Calculated properties

NiSi2 (space group Fm-3m, no. 225), fluorite lattice, pulled along [111], free to deform laterally and in shear by DFT-r2SCAN -> distance between the Si-Si neighbours that the load stretches most (at 12.5% tensile strain) 2.955 Å, distance between the Si-Si neighbours that the load stretches most (at 15% tensile strain) 3.037 Å, distance between the Si-Si neighbours that the load stretches most (at 17.5% tensile strain) 3.124 Å, distance between the Si-Si neighbours that the load stretches most (at 20% tensile strain) 3.195 Å, distance between the Si-Si neighbours that the load stretches most (at 22.5% tensile strain) 3.269 Å, distance between the Si-Si neighbours that the load stretches most (at 25% tensile strain) 3.335 Å